Crystal	Space group	System	Functional	Remark	Result
CoCu5	C2/m	-	MACE-MPA-0 (machine-learned potential)	-	compression modulus 138 GPa
Sc2V3Rh	R-3m	-	AM05	-	mean atomic volume 15.9 Å³ per atom
LiLu2NbO6	P21/c	-	r2SCAN+D3(BJ)	-	mean atomic volume 11.4 Å³ per atom
Sr3Ta2O3S4	P63	-	HSE06	-	mean density of states in a window of roughly ±0.4 eV centred on EF 0.222 states/eV per atom
RuCoO3	R-3	-	r²SCAN	doubtful	mean density of states in a window of roughly ±0.2 eV centred on EF 0.282 states/eV per atom; spin polarization P close to the Fermi level 96.93 %; maximum spin magnetic moment on a single atom 2.116 Bohr magnetons
Sn4Si3	R3m	-	PBEsol	-	mean atomic volume 28.0 Å³ per atom
Sc5Ag4Cd	P4/mmm	-	r2SCAN+D3(BJ)	-	mean atomic volume 19.9 Å³ per atom
Cu2GaAlSe4	Ama2	-	Hartree-Fock	doubtful: it includes the strain energy of another functional's geometry	total energy with respect to the I-42m-ordered phase 47.98 meV atom⁻¹
Mn3Pt5	P2/m	+0.5% equibiaxial strain in (001)	HISS	-	calculated energy gap 0.00 eV
Ce2HfN2S2	I4/mmm	-	HSE06	doubtful	calculated energy gap 1.06 eV
Ti2InN MAX phase	-	-	PBEsol	-	mean atomic volume 14.0 Å³ per atom
Zn7S5SeTe	R3m	-	LDA	-	calculated energy gap 0.00 eV